{"compound": "2H-MoS2", "space_group": "P63/mmc", "system": "C on S's site next to interstitial H, 2H polytype, at the measured lattice, charge -1, atom: S with 3 Mo at 2.40 Å and 1 C at 2.75 Å, 2.8 Å from the defect", "method": "HSE06 ΔSCF on r2SCAN geometries", "remark": "such values missed their lab check, which had only other elements", "S 2p XPS chemical shift relative to the defect-free host [eV]": -0.54}